{"formula": "CsKBe2O3", "sg": "C2/m", "xc": "DFT-HSE06", "calculated band gap [eV]": 3.76}
{"formula": "Cs3EuCl6", "sg": "P21/c", "xc": "DFT-PBE", "volume [Å³ per atom]": 40.8}